Calculated properties

When Ca6Si2SO (space group C2/m, monoclinic) is calculated with DFT-HSE06, the calculated band gap Eg is 1.15 eV.
We ran DFT-r2SCAN on zinc-blende mercury telluride (+2% [111] uniaxial strain, lateral dimensions fixed) and found that its mean nearest-neighbour distance is 2.863 Å, its shortest Hg nearest-neighbour distance is 2.863 Å and its maximum distance from Hg to its first-shell neighbors is 2.873 Å.
When Ta3WO6 (space group R3) is calculated with DFT (LDA), the density of states within about 0.4 eV of the Fermi energy is 0.536 states/eV per atom.
We ran DFT-PBEsol on Mg2ScAl3O8 (space group R-3m, rhombohedral) and found that its polycrystalline transverse sound velocity is 5.041 km s⁻¹ and its Debye temperature from elastic constants is 773.9 K.